1. the Σ3 (110) twist grain boundary in fcc Al: r²SCAN r_max of interstitial sites (site centre to nearest nucleus) 2.15 Å
2. Σ11 (7 7 10)/(1 1 14)[1-10] asymmetric tilt grain boundary in bcc Mo: r²SCAN r_max of interstitial sites (site centre to nearest nucleus) 2.22 Å
3. the Σ3 (11 11 -1)/(115)[1-10] asymmetric tilt grain boundary in fcc Rh: r²SCAN r_max of interstitial sites (site centre to nearest nucleus) 2.10 Å
4. Σ53 (6-41)[11-2] symmetric tilt grain boundary in fcc Cu: r²SCAN (remark: may depend on the cell's size) r_max of interstitial sites (site centre to nearest nucleus) 1.82 Å
5. Σ5 (110)//(7-10) asymmetric [001] tilt boundary in fcc Ir: r²SCAN r_max of interstitial sites (site centre to nearest nucleus) 2.24 Å
6. Σ53 (6-41)[11-2] symmetric tilt grain boundary in CsCl-type RuAl: r²SCAN r_max of interstitial sites (site centre to nearest nucleus) 2.25 Å
7. Σ3 (112)[1-10] symmetric tilt grain boundary in L12 Al3Sc: r²SCAN r_max of interstitial sites (site centre to nearest nucleus) 2.17 Å
8. Σ75 (7-51)[11-2] symmetric tilt grain boundary in bcc W: r²SCAN r_max of interstitial sites (site centre to nearest nucleus) 2.15 Å
9. the Σ51 (772)[1-10] symmetric tilt grain boundary in bcc Nb: r²SCAN (remark: may depend on the cell's size) r_max of interstitial sites (site centre to nearest nucleus) 2.18 Å
10. the Σ59 (553)[1-10] symmetric tilt grain boundary in CsCl-type IrAl: r²SCAN r_max of interstitial sites (site centre to nearest nucleus) 2.11 Å
11. TiSi grain boundary (FeB structure type, asymmetric, 94°, planes (-1 -2 1)/(-3 -2 5)): r²SCAN r_max of the interstitial voids (to the nearest nucleus) 2.33 Å
12. Σ5 (210)[001] symmetric tilt grain boundary in fluorite CoSi2: r²SCAN (remark: may include another fault beside the boundary; a lower structure may exist) r_max of interstitial sites (site centre to nearest nucleus) 2.45 Å
13. Σ7 (41-50) twin boundary in WC-type TaN: r²SCAN (remark: a lower structure may exist) r_max of interstitial sites (site centre to nearest nucleus) 2.15 Å
14. the (31-43) twin boundary in hcp Zr: r²SCAN (remark: r2SCAN puts another bulk phase lower; may depend on the cell's size; the boundary is a wide layer) r_max of interstitial sites (site centre to nearest nucleus) 2.25 Å
15. Σ5 (430)/(100)[001] asymmetric tilt grain boundary in diamond-cubic Si: r²SCAN r_max of interstitial sites (site centre to nearest nucleus) 2.55 Å
16. Σ75 (7-51)[11-2] symmetric tilt grain boundary in fluorite NiSi2: r²SCAN (remark: a lower structure may exist; may depend on the cell's size) r_max of interstitial sites (site centre to nearest nucleus) 2.36 Å